With r2SCAN, we obtain for monoclinic Ag2BiS4Y (space group P2/m, No. 10) an energy offset between the first and second valence bands of 0.59 eV.
With r2SCAN+rVV10, we obtain for triclinic C8H8BrNO (space group P-1, No. 2) an energy offset between the first and second valence bands of 0.00 eV.